formula & space group & case & functional & bandgap of the input band structure (HSE06 with SOC) [eV] \\
\hline
Ba$_3$Sn$_2$ & P4$_3$2$_1$2, no. 96 & - & r2SCAN's bands fitted to HSE06's (with spin-orbit coupling) & 0.73 \\
Ag2ZnGeTe4 & I-4 & - & r2SCAN's bands fitted to HSE06's (with spin-orbit coupling) & 0.72 \\
ordered AlSb$_{0.5}$P$_{0.5}$ & I$\bar{4}$2d, no. 122 & - & r2SCAN's bands fitted to HSE06's (with spin-orbit coupling) & 1.71 \\
ordered Cs$_{1.5}$Na$_{0.5}$S & Ibam, no. 72 & - & r2SCAN's bands fitted to HSE06's (with spin-orbit coupling) & 3.07 \\
orthorhombic LaTaO$_4$ & - & - & r2SCAN's bands fitted to HSE06's (with spin-orbit coupling) & 4.85 \\
MgBeSn$_2$P$_4$ & I$\bar{4}$, no. 82 & - & r2SCAN's bands fitted to HSE06's (with spin-orbit coupling) & 1.85 \\
SrZnB$_2$O$_5$ & C2, no. 5 & - & r2SCAN's bands fitted to HSE06's (with spin-orbit coupling) & 5.53 \\
ZrSnO$_4$ & P2/c, no. 13 & temperature: 900, bands: hse06, carriers: holes, doping: 19 & r2SCAN's bands fitted to HSE06's (with spin-orbit coupling) & 5.30 \\
Li$_3$P & P6$_3$/mmc, no. 194 & - & r2SCAN's bands fitted to HSE06's (with spin-orbit coupling) & 1.10 \\
LaAgOS & P4/nmm, no. 129 & - & r2SCAN's bands fitted to HSE06's (with spin-orbit coupling) & 2.35 \\
ZnGaAsS & R3m, no. 160 & - & r2SCAN's bands fitted to HSE06's (with spin-orbit coupling) & 1.92 \\
calcite-type InBO$_3$ & - & - & r2SCAN's bands fitted to HSE06's (with spin-orbit coupling) & 4.70 \\
ordered Mg$_{0.75}$Zn$_{0.25}$S & P$\bar{4}$3m, no. 215 & - & r2SCAN's bands fitted to HSE06's (with spin-orbit coupling) & 4.09 \\
Al$_2$SnTe & I$\bar{4}$2d, no. 122 & - & r2SCAN's bands fitted to HSE06's (with spin-orbit coupling) & 1.40 \\
K2AuP & Cmcm & - & r2SCAN's bands fitted to HSE06's (with spin-orbit coupling) & 1.41 \\
hexagonal La$_2$O$_2$S & - & - & r2SCAN's bands fitted to HSE06's (with spin-orbit coupling) & 4.06 \\